DFT results

When scission of surface-bound CCHCHCCCO into surface-bound CCHCHCC and CO on Mo(111) is calculated with harmonic transition-state theory on r²SCAN+rVV10//rev-vdW-DF2 (remark: the same calculation in rev-vdW-DF2 missed its lab check on barriers; the barrier may be too low, as DFT didn't follow the whole path), the base-10 logarithm of the forward reaction rate constant in s⁻¹ at 200 °C is 6.2, the base-10 logarithm of the forward reaction rate constant in s⁻¹ at 300 °C is 7.4, the base-10 logarithm of the forward reaction rate constant in s⁻¹ at 400 °C is 8.3 and the log10 k_b (s⁻¹ per site, unit coverages) at 300 °C is 5.0.
When the hydrogen interstitial in beta-Si₃N₄ (#176) (net magnetization 0 μB (q = +1), 1 μB (q = 0), metastable geometry for q = 0) is calculated with HISS (remark: one charge is never the lowest (negative U)), the generalized coordinate change ΔQ, charge states +1/0 is 2.02 amu^½ Å and the peak atomic displacement for the +1/0 charge-state pair is 0.19 Å.
When the Σ11 (441)/(-2-25)[1-10] asymmetric tilt grain boundary in rock-salt TiN is calculated with RPBE (remark: not checked against measurements), the E_GB is 2.152 J/m^2.
When the band of the O-H stretch of OH bonded to Ga (3 modes per cell) on GaN(0001) with H₂O on one quarter of the topmost Ga atoms and OH on all the others (A_cell = 1.0 nm²) is calculated with DFT-PBEsol (remark: the slab has an unscreened polarization field), the bond length averaged over the stretching bonds is 0.975 Å.
When interstitial N in Ru (P63/mmc) (most stable site, N next to 6 Ru, N taken from NH3 with release of H2) is calculated with DFT (r2SCAN) (remark: this method missed its lab check on heats of solution), the dissolution energy neglecting zero-point vibrations is 2.82 eV and the zero-point-corrected energy of solution ΔE_sol is 2.39 eV.
When a Ga atom (bonded to 4 O; 2.81 Å from the defect) at an O vacancy holding two H (charge +2; as one H on metal and a hydroxyl; the missing O was bonded to 3 Ga; nearest metals Ga at 1.8 Å, Ga at 2.4 Å, Ga at 2.8 Å, Ga at 2.9 Å and Ga at 3.1 Å) in amorphous In-Ga-Zn oxide (In:Ga:Zn = 1:4:1) is calculated with DFT (r2SCAN) (remark: such values missed their lab check; a learned potential made the glass), the ⁷¹Ga quadrupolar coupling constant C_Q is 18.8 MHz and the quadrupolar asymmetry is 0.77.
We ran HSE06 on r²SCAN geometries on an O atom (bonded to 3 In and 1 Zn at 2.00 to 2.40 Å) in non-crystalline In–Ga–Zn oxide with [In]:[Ga]:[Zn] = 2:1:1 (quenched structure 1, no defects) (remark: such values missed their lab check; a learned potential made the glass) and found that its ¹⁷O quadrupole coupling constant (C_Q) is 4.02 MHz.
We ran B2GP-PLYP-D3(BJ)//ωB97X-D3(BJ) on dissociative electron ionisation of isolated Si(SiCl₃)Cl (products: SiCl, SiCl₃⁺, 2 e⁻) (remark: not checked against measurements) and found that its thermodynamic energy threshold E_thr at 0 K is 10.37 eV.
When a Ga atom (neighbours O at 1.84, 1.86, 1.88 and 1.89 Å; nearest metal Ga at 3.10 Å) in amorphous In-Ga oxide (In:Ga = 1:2) (defect-free, quenched sample 1) is calculated with r²SCAN ΔSCF (remark: not checked against measurements; a learned potential made the glass), the E_B(Ga 2p) − ⟨E_B(Ga 2p, defect-free film)⟩ is 0.03 eV.
When F on O's site in amorphous In-Ga oxide (In:Ga = 2:1) (at an O site originally bonded to Ga at 1.86 Å, Ga at 1.94 Å, In at 2.26 Å) is calculated with HSE06 (relaxed in HSE06) (remark: a learned potential made the glass; not checked against measurements; one site in one model; includes a lasting rearrangement of the glass), the charge-state transition level (+/−) under the CBM is -1.16 eV.
When the gas-phase reaction OsO4 → OsO3 + O is calculated with a collision-limit estimate on PBE0-D3(BJ) (remark: not checked against measurements), the upper-bound log10 k(p→∞) at 200 °C, with k in s⁻¹ is -29.2, the upper-bound log10 k(p→∞) at 300 °C, with k in s⁻¹ is -20.9 and the upper-bound log10 k(p→∞) at 400 °C, with k in s⁻¹ is -15.1.
We ran hybrid DFT (HSE06) on the Σ3(551̄)/(117)[11̄0] asymmetric tilt GB in diamond cubic Si (remark: not checked against measurements; may not be converged; may depend on the cell's size) and found that its separation work is 2.60 J/m^2.
When the reaction In* + 3 F* + 3 CH4(g) → In vacancy + In(CH3)3(g) + 3 HF(g) at a top In atom (originally bonded to 6 F) on InF3(01-12) (1.17 nm² cell) is calculated with ωB97M-V//r²SCAN+rVV10 (remark: r2SCAN+rVV10 missed its lab check on which materials etch), the overall reaction energy per atom removed is 7.34 eV.
We ran r²SCAN+rVV10 on wurtzite GaN with 8.33% Gd on the cation sublattice (biaxially strained (-3%) (0001) film, single Ga₄₄Gd₄N₄₈ SQS, coherent polarization reversal through the layered hexagonal phase) and found that its spontaneous polarisation along c, taken as half the switched charge is 140.6 μC/cm², its average relative displacement of anions and cations on polarization reversal is 1.385 Å and its anion effective charge Z_eff averaged over its displacement is -2.88 e.
We ran hybrid DFT (HSE06) on F on O's site next to a vacancy of O in alpha-Al2O3 (R-3c) (charge 0, spin 1/2, about C1 symmetry, nucleus: O with 4 Al at 1.85 to 1.97 Å, 3.37 Å from the atom with the most spin) and found that its atomic p spin population ρ_p (PAW sphere) is 0.012 electrons.
We ran HSE06 + a hydrogenic model with r²SCAN's band mass on a substitutional chlorine impurity at the nitrogen site in wurtzite InN (#186) (remark: an unsure finite-size correction; this method missed its lab check) and found that its charge-state transition level (2+/+) referenced to the VBM is 0.66 eV, its charge-state transition level (2+/+) under the CBM is 0.02 eV, its charge-state transition level (+/0) referenced to the VBM is 0.68 eV and its charge-state transition level (+/0) under the CBM is 0.00 eV.
We ran RPBE on O₂ adsorbed at the bare (110) facet of RuAl (coverage 1.00 per nm², reacted: split into 2 × O (on Al and Ru), 1 O-O bond opened) (remark: the same calculation in r2SCAN+rVV10 missed its lab check; other products may be lower) and found that its E_ads for reactive adsorption from the gas phase (negative if exothermic) is -5.33 eV.
We ran one-shot HSE06 on r²SCAN+rVV10 orbitals and geometries on the 6-cation-layer free-standing (101̄0) slab of hexagonal wurtzite AlN (P63mc) (2×1 slab model with a 31 Å² cross section, 1 H₂O added to each of its two faces) (remark: not checked against measurements; sensitive to the arrangement of H; the k-mesh can miss a band edge) and found that its electron affinity measured from the bulk E_C to the mean of the two surface vacuum levels is -0.29 eV.
We ran rev-vdW-DF2 on the sublimation 1/2 Ta2Br10(s) → TaBr5(g) (molecular crystal, space group C2/m, 3 formula units per primitive cell) (remark: this method missed its lab check on differences between like compounds; probably too high, as the crystal has no thermal expansion or disorder) and found that its molar sublimation entropy Δ_subS_m(298 K, 1 bar) is 194 J/(mol K).
We ran transition-state theory on r²SCAN+rVV10 on (dimethylamino)trimethylsilane adsorbed on chlorinated monoclinic HfO₂(1̄11) slab with a terminal Cl density of 2.3 nm⁻² and a bridging Cl density of 6.9 nm⁻² (slab cell with a surface area of 1.31 nm²) (remark: not checked against measurements; includes the strain of a crowded layer) and found that its log10 of the molecular desorption rate constant in s⁻¹ at 150 °C is 12.5.
We ran ωB97X-D3(BJ) on gaseous BHCl (name: chlorohydridoboron) and found that its ZPVE is 0.274 eV.
When a substitutional iron impurity at the gallium site in monoclinic Ga₂O₃ (Ga site in a shell of 6 O, mean radius 2.00 Å, charge states +1 and 0 with net moments of 4 μB and 5 μB respectively) is calculated with HISS + one-dimensional multiphonon theory with HSE06 coupling (remark: the spin is unsure; the host also self-traps holes; such values missed their lab check badly, and real capture can be far faster), the direct non-radiative multiphonon capture cross-section for holes at 300 K, defect initially in charge state 0 is 2e-15 cm².
We ran r²SCAN with semicore states on an O atom (bonded to 4 In at 2.11 to 2.22 Å) in amorphous ternary oxide containing indium and zinc in a mole ratio of 2 to 1 (quenched structure 2, no defects) (remark: such values missed their lab check; a learned potential made the glass) and found that its ¹⁷O quadrupole coupling constant (C_Q) is -2.37 MHz.
When the reaction acac* + NH3* → Hacac* + NH2* on Ir(111) (Hacac: acetylacetone (enol), acac: acetylacetonate) is calculated with optB88-vdW//rev-vdW-DF2 (remark: the same calculation in rev-vdW-DF2 missed its lab check), the E_act vs. separately adsorbed reactants is 1.04 eV.
We ran DFT-PBEsol on P-for-Mo substitution at the CSL interface of tetragonal MoSi₂(110) and TiN(111) (Ti-terminated) (0.71 nm² of interface per solute atom, surface cell ratio 4:9, relative rotation 0.1°, residual TiN strain 0.9% / 0.6%) (remark: the same calculation in r2SCAN missed its lab check; an idealized interface, with no sites tried inside the TiN; the conductor would break within itself first) and found that its solute-induced change in the work of separation per solute atom in the Rice-Wang model, solute on the MoSi₂ side after fracture (negative = embrittling) is -0.58 eV.
When gaseous PBr2⁻ (singlet, anion of: phosphorus dibromide) is calculated with ωB97M-V//ωB97X-D3(BJ), the ΔE_elec(triplet − singlet) is 0.43 eV.
We ran scalar-relativistic r²SCAN on a pair of neutral Cr and Ta atoms in vacuum (lowest-lying state found, central collision (b = 0), energy in the centre-of-mass frame) (remark: not checked against measurements) and found that its minimum internuclear distance at a collision energy of 300 eV is 0.833 Å, its minimum internuclear distance at a collision energy of 1000 eV is 0.626 Å and its minimum internuclear distance at a collision energy of 3000 eV is 0.452 Å.
When a Zn atom (neighbours O at 1.92, 1.97 and 1.99 Å; H at 1.79 Å; nearest metal Zn at 2.88 Å; 1.79 Å from the defect) at an O vacancy holding one H (charge +1; as H on metal; the missing O was bonded to 1 In and 2 Zn; nearest metals Zn at 1.9 Å, In at 2.1 Å, Zn at 2.4 Å, Zn at 3.0 Å and Zn at 3.0 Å) in non-crystalline In–Ga–Zn oxide with [In]:[Ga]:[Zn] = 1:3:6 is calculated with DFT (r2SCAN) (remark: such values missed their lab check; a learned potential made the glass), the ⁶⁷Zn quadrupole coupling C_Q (eQV_zz/h) is 21.4 MHz and the quadrupolar asymmetry is 0.74.
We ran HSE06 ΔSCF on r²SCAN geometries on an O atom (neighbours Ga at 1.89 Å (which has 4 O), Ga at 1.94 Å (4 O), Zn at 2.03 Å (4 O), Zn at 2.10 Å (5 O)) in underdense amorphous InGaZnO₄ of density 5.24 g/cm³ (quenched structure 2, no defects) (remark: not checked against measurements; a learned potential made the glass) and found that its E_B(O 1s) − ⟨E_B(O 1s, defect-free film)⟩ is 0.80 eV.
We ran r²SCAN on r²SCAN+rVV10 geometries on a surface O atom (bonded to Si, and to Si of the adsorbate; 0.3 Å below the adsorbate-free surface's top heavy atom) beside the adsorbed product of the step O-H* + SiMe3Cl → O-SiMe3* + HCl on α-cristobalite SiO₂(101) slab with single (Q3) silanols at a coverage of 4.9 nm⁻² (adsorption density 0.61 nm⁻²) (remark: the product may have lower forms) and found that its Bader atomic charge q(O) in the electronic ground state is -1.64 e and its final-state Bader charge of O, including the core-hole charge is -0.92 e.
We ran DFT (LDA) on polar orthorhombic (Pca21) ZrO2 with Co on 3.12% of the cation sites and compensating vacancies on 1.56% of the O sites (stress-free, one quasi-random Zr31CoO63 cell, uniform polarization reversal with the polar and spacer layers swapping roles) (remark: not checked against measurements) and found that its activation barrier for ferroelectric switching is 39.5 meV per formula unit, its end-point energy difference of the switching path (final minus initial) at fixed dopant arrangement is 22.1 meV per formula unit and its spontaneous polarisation along c, taken as half the switched charge is 52.8 μC/cm².
We ran r²SCAN+rVV10 on r²SCAN geometries on one impact of a neutral 25 eV F atom on uncovered W(110) substrate (incident along the normal, on a line that passes 0.87 Å from W at the top and 0.84 Å from W 2.1 Å below the top, slab at 0 K, at the moment of the greatest force on the projectile) (remark: not checked against measurements; one trajectory, not a mean) and found that its potential energy V (zero for the slab at rest with the projectile far away) is 12.57 eV.